Simulation summary

formula; case; theory; result
free-standing ML β-ZrNCl containing one Cl_Zr point defect; -; dielectric-dependent range-separated hybrid r2SCAN; "thermodynamically stable charge state with the Fermi level at mid-gap -1 e; most positive thermodynamically stable charge 2 e; most negative stable charge state -2 e"
bare TiN(100); "surface Ti atom (bonded to 5 N, and to Cl of the adsorbate; 0.1 Å below the adsorbate-free surface's top heavy atom; one of 4 alike) beside intact adsorbed HfCl4, coverage 0.86 per nm²"; r2SCAN on r2SCAN+rVV10 geometries; "Bader effective charge of titanium in the ground state 1.80 e; Q_Bader of Ti (final state, incl. core-hole charge) 1.42 e"